Computed values

titanium fluoride TiF in #186, at 10 GPa
functional: PBE
remark: doubtful: it includes the strain energy of another functional's geometry
enthalpy difference with respect to the P42/mmc structure: -145.5 meV/atom

ordered Ga0.25Al0.75N in #156, +1.6% uniaxial strain along [0001]
functional: LDA
softest optical mode frequency at q = 0 (negative if unstable): 130.7 cm⁻¹